DFT results

Calculations on one impact of a neutral 5 eV F atom on uncovered Cu(111) substrate (normal incidence, impact parameters 0.71 Å and 1.90 Å to two topmost Cu atoms, T = 0 K, at maximum force on the projectile) with r²SCAN (remark: not checked against measurements; one trajectory, not a mean) yield a potential energy U, with U = 0 for the slab at rest and the projectile infinitely far away of 1.62 eV. Calculations on one impact of a neutral 5 eV H atom on bare non-crystalline Al2O3 (at normal incidence, lateral offsets 0.79 Å from O (0.6 Å down from the top) and 0.88 Å from Al (1.2 Å down from the top), surface at 0 K, at F_max on the projectile) with r2SCAN+rVV10 on r2SCAN geometries (remark: not checked against measurements; one trajectory, not a mean; a learned potential made the glass) yield a potential energy U, with U = 0 for the slab at rest and the projectile infinitely far away of 4.13 eV. Calculations on one impact of a neutral 25 eV Ar atom on Si(111) fully capped with H on top Si sites, 7.8 nm⁻² of which have been exchanged for Cl (impinging normally, impact parameters 1.72 Å (Cl, 2.1 Å above the top) and 1.72 Å (Si, at the top), slab 0 K, at the peak-force instant for the projectile) with PBEsol on r2SCAN geometries (remark: not checked against measurements; one trajectory, not a mean) yield a potential energy U, with U = 0 for the slab at rest and the projectile infinitely far away of 4.95 eV. With r²SCAN, we obtain for one impact of a neutral 15 eV Ar atom on GaN(0001) at an Cl coverage of 3/4 relative to the outermost Ga atoms (θin = 0°, aimed 0.1 Å from the topmost atom, here Cl, along a line 0.13 Å from Cl 2.1 Å above the top and 0.40 Å from Ga in the top level, surface at 0 K, at peak projectile force) (remark: not checked against measurements; one trajectory, not a mean) a potential energy U, with U = 0 for the slab at rest and the projectile infinitely far away of 8.45 eV. Calculations on one impact of a neutral 25 eV Kr atom on Cl/Si0.5Ge0.5(100)-(2×1) at a coverage of 1 Cl per dimer atom (impinging normally, impact parameters 0.53 Å (Cl, 2.0 Å above the top) and 1.22 Å (Ge, at the top), slab 0 K, at the peak-force instant for the projectile) with r2SCAN+rVV10 on r2SCAN geometries (remark: not checked against measurements; one trajectory, not a mean) yield a potential energy U, with U = 0 for the slab at rest and the projectile infinitely far away of 9.13 eV. Calculations on one impact of a neutral 50 eV Xe atom on fluorinated monoclinic HfO2(-111) surface with 18.3 F atoms per nm² (at the instant of maximum force on the projectile, normal incidence onto a 0 K slab, aimed 0.1 Å from the highest Hf, flight line 0.54 Å from F (1.8 Å above the top) and 0.10 Å from Hf (at the top)) with RPBE on r2SCAN geometries (remark: not checked against measurements; one trajectory, not a mean) yield a potential energy U, with U = 0 for the slab at rest and the projectile infinitely far away of 20.36 eV. Calculations on one impact of a neutral 25 eV Xe atom on uncovered W(110) substrate (normal incidence, impact line 0.87 Å from a top W atom and 0.84 Å from another W atom 2.1 Å below the top, slab at 0 K, at peak force on the projectile) with r2SCAN+rVV10 on r2SCAN geometries (remark: not checked against measurements; one trajectory, not a mean) yield a potential energy U, with U = 0 for the slab at rest and the projectile infinitely far away of 13.02 eV. With RPBE on r2SCAN geometries, we obtain for one impact of a neutral 75 eV Ar atom on uncovered Ru(0001) substrate (normal incidence, impact line 0.77 Å from a top Ru atom and 1.30 Å from another Ru atom 2.0 Å below the top, slab at 0 K, at peak force on the projectile) (remark: not checked against measurements; one trajectory, not a mean) a potential energy U, with U = 0 for the slab at rest and the projectile infinitely far away of 38.41 eV. Calculations on one impact of a neutral 25 eV Ar atom on non-crystalline SiO2 with Si-CH3 groups at 4.1 per nm² (incident along the normal, on a line that passes 0.98 Å from H 1.2 Å above the top and 1.54 Å from H 1.4 Å above the top, slab at 0 K, at the moment of the greatest force on the projectile) with r²SCAN (remark: not checked against measurements; one trajectory, not a mean; a learned potential made the glass) yield a potential energy U, with U = 0 for the slab at rest and the projectile infinitely far away of 10.72 eV. Calculations on one impact of a neutral 50 eV Ar atom on rearranged a-Si3N4 slab with NH2 and NH species (normal incidence, b = 1.32 Å and 1.86 Å to N atoms at 3.1 Å and 2.8 Å below the top respectively, Ts = 0 K, taken at maximum projectile force) with PBEsol on r2SCAN geometries (remark: not checked against measurements; one trajectory, not a mean; a learned potential made the glass) yield a potential energy U, with U = 0 for the slab at rest and the projectile infinitely far away of 24.68 eV. With r2SCAN+rVV10 on r2SCAN geometries, we obtain for one impact of a neutral 25 eV Xe atom on isolated h-BN monolayer (incident along the normal, on a line that passes 0.71 Å from B at the top and 0.73 Å from N at the top, slab at 0 K, at the moment of the greatest force on the projectile) (remark: not checked against measurements; one trajectory, not a mean) a potential energy U, with U = 0 for the slab at rest and the projectile infinitely far away of 7.84 eV. With PBEsol on r2SCAN geometries, we obtain for one impact of a neutral 25 eV Xe atom on uncovered Mo(110) substrate (normal incidence, impact line 0.87 Å from a top Mo atom and 0.84 Å from another Mo atom 2.1 Å below the top, slab at 0 K, at peak force on the projectile) (remark: not checked against measurements; one trajectory, not a mean) a potential energy U, with U = 0 for the slab at rest and the projectile infinitely far away of 9.28 eV.